Calculated properties

AlN, Zr-on-Al substitution next to a vacant N site, charge 0, spin 1, about Cs symmetry, nucleus: Al with 4 N at 1.88 to 1.90 Å, 3.31 Å from the atom with the most spin, mean of 2 alike / DD-PBE0 on HSE06 geometries (remark: the sign means little, as η is near 1) / aluminum-27 nuclear quadrupole coupling eQV_zz/h -1.70 MHz
α-Al₂O₃ (R-3c), Hg-on-Al substitution, charge +1, spin 1, about C3 symmetry, nucleus: Al with 6 O at 1.83 to 2.03 Å, 2.82 Å from the atom with the most spin / r²SCAN on HSE06 geometries / aluminum-27 nuclear quadrupole coupling eQV_zz/h 5.22 MHz / site spin magnetisation (Voronoi-cell integration) -0.005 electrons